[r2SCAN+rVV10] clean Ir(111), O atom (in CH2O; bonded to C, and to 2 Ir of the surface) of the adsorbed product of the step OMe* → H2C=O* + H* (earlier: OMe is adsorbed alone), coverage 0.98 per nm² (remark: the product may have lower forms): d_O-C = 1.42 Å, O–Ir(surf) bond length = 2.16 Å, height above the topmost non-hydrogen atom of the adsorbate-free surface = 1.7 Å
[r2SCAN+rVV10] O-covered Mo(110) (0.50 ML, threefold sites, 2×1), O atom (bonded to C, and to 2 Mo of the surface; one of 2 alike) of intact adsorbed tricarbonyl(1,3-cyclohexadiene)ruthenium, coverage 0.89 per nm² (remark: a bond of the surface opens): d_O-C = 1.33 Å, length of the shortest bond from oxygen to surface molybdenum = 2.16 Å, d_max(O–Mo_surf) = 2.18 Å, height above the topmost non-hydrogen atom of the adsorbate-free surface = 0.6 Å
[r2SCAN+rVV10] hydroxylated β-Ga2O3(010), with 5.8 terminal OH and 5.8 bridging OH per nm², O atom (in CH3O; bonded to C, and to Ga of the surface; accepting an H bond from O) of the adsorbed product of the step OH* + MeOH → OMe* + H2O, coverage 0.73 per nm² (remark: the product may have lower forms): d_O-C = 1.42 Å, O–Ga(surf) bond length = 1.86 Å, acceptor···H separation in the H bond accepted from O–H = 1.63 Å, height above the topmost non-hydrogen atom of the adsorbate-free surface = -0.4 Å